DFT results

PtPdNi2Si2 (P4mm)
functional: LDA
enthalpy of formation: -0.73 eV per atom

BaCaPF (P4/nmm)
functional: PBEsol
enthalpy of formation: -2.11 eV per atom

MoPbO2 (C2/m)
functional: LDA
remark: doubtful: it includes the strain energy of another functional's geometry
enthalpy of formation: -1.16 eV per atom

TaCu2 (Fmmm)
functional: RPA@r2SCAN
enthalpy of formation: 0.12 eV per atom

BaSr3Cu2O4Se2 (I4mm)
functional: SevenNet-0 (machine-learned potential)
enthalpy of formation: -1.83 eV per atom

MgAgScTe3 (Cm)
functional: vdW-DF
enthalpy of formation: -0.77 eV per atom

Ba2AlO3Br (P4/nmm)
functional: r2SCAN+D3(BJ)
enthalpy of formation: -3.01 eV per atom

MgYPt4 (F-43m)
functional: PET-OMat-S (machine-learned potential)
enthalpy of formation: -0.93 eV per atom

MgLu2N (P63/mmc)
functional: r²SCAN
enthalpy of formation: -0.94 eV per atom

Sr2Cu2HfSe5 (C2/m)
functional: PET-MAD-S 1.6 (machine-learned potential)
enthalpy of formation: -1.46 eV per atom

HfTa2C2 (Immm)
functional: r²SCAN
enthalpy of formation: -0.81 eV per atom

Tl2PtBr5F (I4mm)
functional: SevenNet-0 (machine-learned potential)
enthalpy of formation: -0.84 eV per atom

Y2Se3 (C2/c)
functional: r2SCAN+SOC
remark: doubtful: it includes the strain energy of another functional's geometry
enthalpy of formation: -2.19 eV per atom

BaSr2Al3Sn3H3 (R3)
functional: PBEsol
enthalpy of formation: -0.51 eV per atom

InGa3P2As2 (R3m)
functional: PET-MAD-S 1.6 (machine-learned potential)
enthalpy of formation: -0.41 eV per atom

Au6LiAgZn4 (I4/mmm)
functional: HSE06
remark: doubtful: it includes the strain energy of another functional's geometry
enthalpy of formation: -0.27 eV per atom

LiScAlBiO6 (R3)
functional: r²SCAN
enthalpy of formation: -2.37 eV per atom

MgInGa4S8 (F-43m)
functional: r²SCAN
enthalpy of formation: -0.80 eV per atom

VMoN (P4/nmm)
functional: HSE06
enthalpy of formation: -0.68 eV per atom

ZrCuIn5 (P4/mmm)
functional: HSE06
remark: doubtful: it includes the strain energy of another functional's geometry
enthalpy of formation: -0.12 eV per atom

Ba2N2Br (C2/c)
functional: r2SCAN+SOC
remark: doubtful: it includes the strain energy of another functional's geometry
enthalpy of formation: -1.36 eV per atom

Ba2LiAuAs2 (P-6m2)
functional: r²SCAN
enthalpy of formation: -1.14 eV per atom

Hf3C2 (R3m)
functional: PET-OMAD-S (machine-learned potential)
enthalpy of formation: -0.82 eV per atom

Al3GaS2Se4 (Cm)
functional: MACE-MPA-0 (machine-learned potential)
enthalpy of formation: -0.83 eV per atom